Computed values

wurtzite AlN in P63mc, B on Al's site next to Si on Al's site, charge 0, spin 1/2, about C1 symmetry, nucleus: Al with 4 N at 1.88 to 1.94 Å and 1 B at 2.46 Å, 2.46 Å from the atom with the most spin by PBEsol on HSE06 geometries (remark: the isotropic part lacks core polarization) -> isotropic ²⁷Al hyperfine coupling a -1.27 MHz, axial ²⁷Al hyperfine coupling b (A∥ = a + 2b) 6.15 MHz
gaseous GaH2Ph, name: dihydrido(phenyl)gallium by G0W0@ωB97X-D3(BJ)//ωB97X-D3(BJ) (remark: not checked against measurements) -> binding energy of occupied level 8 (counted from the highest, with levels of like energy grouped) 15.0 eV, binding energy of occupied level 9 (counted from the highest, with levels of like energy grouped) 15.0 eV, binding energy of occupied level 10 (counted from the highest, with levels of like energy grouped) 15.6 eV, binding energy of occupied level 11 (counted from the highest, with levels of like energy grouped) 17.3 eV, binding energy of occupied level 12 (counted from the highest, with levels of like energy grouped) 19.5 eV, binding energy of occupied level 13 (counted from the highest, with levels of like energy grouped) 23.3 eV
Ti(CH3)Cl3 adsorbed on Si/Ti-terminated Ti5Si3(0001) by optB88-vdW//rev-vdW-DF2 (remark: the same calculation in rev-vdW-DF2 missed its lab check on binding energies; the program warned about an electronic state; some starts fell apart, so it may be short-lived) -> harmonic free energy of adsorption at 10 Pa (200 °C) -1.37 eV, harmonic free energy of adsorption at 10 Pa (300 °C) -1.08 eV, harmonic free energy of adsorption at 10 Pa (400 °C) -0.80 eV
Ta2C in P-3m1, Ca migration by the vacancy mechanism, on Ta's site, paired with a vacancy of Ta by optB86b-vdW on r2SCAN geometries (remark: the same calculation in r2SCAN missed its lab check) -> activation energy of diffusion at a fixed vacancy concentration 2.69 eV